| Crystal | Space group | Functional | Result |
|---|---|---|---|
| Rb2AgAsCl6 | Fm-3m | r2SCAN+SOC | valence spin splitting 0.00 meV; valence spin splitting coefficient α 0.00 eV Å; conduction spin splitting 0.00 meV; conduction spin splitting coefficient α 0.00 eV Å |
| Rb2TlVI6 | R-3 | r2SCAN+U+rVV10 | sizes of spin moments (with spin-orbit coupling, V) 2.02 μB |